Simulation summary

Sr2PdTiO6 [I4/m, no. 87]
functional: r2SCAN
number of 4d electrons per palladium atom in filled states: 7.8
occupied Pd 4d band centre relative to the VBM: -4.09 eV
number of 3d electrons per titanium atom in filled states: 2.0
occupied Ti 3d band centre relative to the VBM: -3.50 eV
number of 2p electrons per oxygen atom in filled states: 5.0
occupied O 2p band centre relative to the VBM: -2.48 eV

Bi5CuS8 [C2]
functional: r2SCAN shifted to the HSE06 gap
computed absorption onset relative to the band gap: 0.78 eV
threshold energy for direct absorption of 10 per micrometer: 2.13 eV
linear absorption coefficient (direct transitions, 589 nm): 8.9 per μm
photovoltaic efficiency limit of a 0.5 μm film from direct optical transitions: 13.3 %

FeV3O8 [Cm]
functional: r2SCAN+U
average QTAIM atomic volume of Fe: 7.6 Å3
average QTAIM atomic volume of V: 7.0 Å3
average QTAIM atomic volume of O: 13.5 Å3

Zr8Te2S [C2/m, no. 12]
functional: r2SCAN
reflectance at a wavelength of 450 nm: 51 %
reflectance at a wavelength of 550 nm: 53 %
reflectance at a wavelength of 633 nm: 53 %
reflectance at a wavelength of 650 nm: 53 %